Simulation summary

At the LDA on r2SCAN+rVV10 geometries level, a free-standing HfO<sub>2</sub> slab (parent phase: tetragonal P42/nmc, orientation: (100), cation layers: 8) (H<sub>2</sub>O adsorbed on both surfaces at 1 per 37 Å² each, indexed to lattice parameters 3.6, 3.6 and 5.2 Å) (remark: not checked against measurements; it may have no barrier to the lower form; sensitive to the arrangement of H; only metastable) shows a magnitude of the difference between its faces' vacuum levels of 1.02 eV.
According to r2SCAN on r2SCAN+rVV10 geometries, an isolated slab with 6 metal-atom layers built from bulk antipolar Pbca Hf<sub>0.5</sub>Zr<sub>0.5</sub>O<sub>2</sub> in the (100) orientation (indexing cell: 10.0 × 5.2 × 5.1 Å, cation order: alternating Hf/Zr planes, H<sub>2</sub>O coverage: 1 per 27 Å² cell on each face) (remark: not checked against measurements; sensitive to the arrangement of H) has a magnitude of the difference between its faces' vacuum levels of 0.00 eV.
At the r2SCAN+rVV10 level, a slab model of the monoclinic ZrO<sub>2</sub> (011) surface (P21/c, free-standing, 8 cation layers) (substitutional NH on O sites, 3 per side per 38 Å² cell) (remark: not checked against measurements; sensitive to the arrangement of H) shows a magnitude of the difference between its faces' vacuum levels of 0.00 eV and a change in ionisation energy from the bare film (from the bulk band edge, mean of both faces) of -0.63 eV.
At the r2SCAN+rVV10 level, a free-standing (001) film of 10 cation layers cut from rutile (P42/mnm) TiO2 (2×2 cell, with 8 H2O taken up on each face per 84 Å² cell) (remark: not checked against measurements; sensitive to the arrangement of H) shows a magnitude of the difference between its faces' vacuum levels of 0.02 eV and a change in ionisation energy from the bare film (from the bulk band edge, mean of both faces) of 0.13 eV.
According to r2SCAN on r2SCAN+rVV10 geometries, an isolated AlN(10-10) slab of 6 cation planes built from the P6_3mc wurtzite phase (cell: 2×1, cell area: 31 Å², H<sub>2</sub>O uptake: 3 per face per cell) (remark: not checked against measurements; some molecules are loosely bound and turn easily; sensitive to the arrangement of H) has a magnitude of the difference between its faces' vacuum levels of 0.00 eV.
At the r2SCAN+rVV10 level, a substrate-free alpha-Al<sub>2</sub>O<sub>3</sub> film (R-3c corundum) with (0001) orientation and 8 layers of cations (H<sub>2</sub>O adsorbed on both surfaces at 2 per 20 Å² each, indexed to lattice parameters 4.8, 4.8 and 13.0 Å) (remark: not checked against measurements; some molecules are loosely bound and turn easily; sensitive to the arrangement of H) shows a magnitude of the difference between its faces' vacuum levels of 0.00 eV and a change in ionisation energy from the bare film (from the bulk band edge, mean of both faces) of 0.60 eV.
At the r2SCAN on r2SCAN+rVV10 geometries level, an unsupported (100) thin film of β-phase (C2/m) Ga<sub>2</sub>O<sub>3</sub> with a thickness of 6 cation layers (indexed with a = 12.2 Å, b = 3.0 Å, c = 5.8 Å, (2×1) slab, each surface with 2 adsorbed HCl per 35 Å²) (remark: not checked against measurements; sensitive to the arrangement of H) shows a magnitude of the difference between its faces' vacuum levels of 0.00 eV.
According to LDA on r2SCAN+rVV10 geometries, an isolated ZnO(10-10) slab of 6 cation planes built from the P6_3mc wurtzite phase (cell: 2×1, cell area: 34 Å², H<sub>2</sub>O uptake: 2 per face per cell) (remark: not checked against measurements; sensitive to the arrangement of H) has a magnitude of the difference between its faces' vacuum levels of 0.00 eV.
According to LDA on r2SCAN+rVV10 geometries, an isolated GaN(11-20) slab of 10 cation planes built from the P6_3mc wurtzite phase (after adsorption of 1 HF per 29 Å² on each of the two surfaces) (remark: not checked against measurements; sensitive to the arrangement of H) has a magnitude of the difference between its faces' vacuum levels of 0.00 eV.